Calculated properties

At the ωB97M-V/C-PCM//B3LYP-D4 with no outer waters level, NH3 binding to [Ru(NH3)2(H2O)4]³⁺ in water (giving [Ru(NH3)3(H2O)3]³⁺ + H2O) (remark: the same calculation in ωB97M-V/SMD missed its lab check) shows a log10 of the binding constant at 25 °C of 10.9.
At the LC-ωPBE-D3(BJ)/SMD//B3LYP-D4 with no outer waters level, the aqueous equilibrium [Ca(H2O)9]²⁺ + SO4²⁻ ⇌ [Ca(SO4)(H2O)5] + 4 H2O (ligand, in any protonation state: sulfate) (remark: the same calculation in ωB97M-V/SMD missed its lab check; the method's mean absolute error on like measurements is 8.8 log units) shows a log10 of the binding constant at 25 °C of 14.0.